Computed values

## Cr₂CuAgSbS₆ [C2]
PBEsol+SOC results
remark: doubtful: it includes the strain energy of another functional's geometry
energy relative to the composition-weighted average of Cr₂Ag₂SbS₆ and Cr₂Cu₂SbS₆ in their C2/m forms: 6.997 meV/atom